DFT results

[r2SCAN] orthorhombic Pd3PtB (Imma, No. 74): main component Vzz of the EFG tensor at Pt = 2.89 ×10²¹ V/m², quadrupole asymmetry parameter for platinum = 0.13
[r2SCAN+rVV10] K3AuI2 (Immm): main component Vzz of the EFG tensor at Au = 1.31 ×10²¹ V/m², quadrupole asymmetry parameter for gold = 0.05, magnitude of CQ(Au) = 17.3 MHz, maximum gold nuclear quadrupole resonance (NQR) frequency = 8.66 MHz
[r2SCAN+rVV10] SiO2(110) (I-42d)/monoclinic LaNbO4(110) junction: work per unit area to separate the interface into two free surfaces = 0.68 J/m2, interface dipole (ID) = 2.85 eV
[r2SCAN] trigonal AuSnNb2S4 (P-3m1, No. 164), 197Au Mössbauer spectrum: Au quadrupole splitting = -4.31 mm/s, main component Vzz of the EFG tensor at Au = -40.6 ×10²¹ V/m², quadrupole asymmetry parameter for gold = 0.00